Computed values

tetragonal YIr2Sn2 (P4/nmm, No. 129) was studied in DFT (r2SCAN), where its Y-4d N(EF) per eV per Y atom equals 0.72, its Ir-5d N(EF) per eV per Ir atom equals 0.45, its Sn-5s N(EF) per eV per Sn atom equals 0.027 and its Sn-5p N(EF) per eV per Sn atom equals 0.35. monoclinic Pd3Au2In4 (C2/m, No. 12) was studied in DFT (r2SCAN), where its Pd-4d N(EF) per eV per Pd atom equals 0.16, its Au-5d N(EF) per eV per Au atom equals 0.069, its In-5s N(EF) per eV per In atom equals 0.090 and its In-5p N(EF) per eV per In atom equals 0.31. Within DFT (r2SCAN), Ba6Cu2Sn7 (C2/m) is found to have a Ba-5d N(EF) per eV per Ba atom of 0.48, a Cu-3d N(EF) per eV per Cu atom of 0.27, a Sn-5s N(EF) per eV per Sn atom of 0.035 and a Sn-5p N(EF) per eV per Sn atom of 0.71. Within DFT (r2SCAN), tetragonal MnRhSn4 (I422, No. 97) is found to have a Mn-3d N(EF) per eV per Mn atom of 0.43, a Rh-4d N(EF) per eV per Rh atom of 0.39, a Sn-5s N(EF) per eV per Sn atom of 0.073 and a Sn-5p N(EF) per eV per Sn atom of 0.18. orthorhombic Mg8Au3Sn2 (Cmmm, No. 65) was studied in DFT (r2SCAN), where its Au-5d N(EF) per eV per Au atom equals 0.023, its Sn-5s N(EF) per eV per Sn atom equals 0.020 and its Sn-5p N(EF) per eV per Sn atom equals 0.34. tetragonal HfZrPd2Ag2In2 (P-4m2, No. 115) was studied in DFT (r2SCAN), where its Hf-5d N(EF) per eV per Hf atom equals 0.79, its Zr-4d N(EF) per eV per Zr atom equals 0.88, its Pd-4d N(EF) per eV per Pd atom equals 0.16, its Ag-4d N(EF) per eV per Ag atom equals 0.075, its In-5s N(EF) per eV per In atom equals 0.015 and its In-5p N(EF) per eV per In atom equals 0.24. Within DFT (r2SCAN), hexagonal Y3Zr3CuTe2 (P-62m, No. 189) is found to have an Y-4d N(EF) per eV per Y atom of 0.79, a Zr-4d N(EF) per eV per Zr atom of 1.16, a Cu-3d N(EF) per eV per Cu atom of 0.30, a Te-5s N(EF) per eV per Te atom of 0.006 and a Te-5p N(EF) per eV per Te atom of 0.047. monoclinic Yb4O4Se3 (C2/m, No. 12) was studied in DFT (r2SCAN), where its Yb-5d N(EF) per eV per Yb atom equals 0.047, its Yb-4f N(EF) per eV per Yb atom equals 2.69, its O-2p N(EF) per eV per O atom equals 0.099 and its Se-4p N(EF) per eV per Se atom equals 0.41.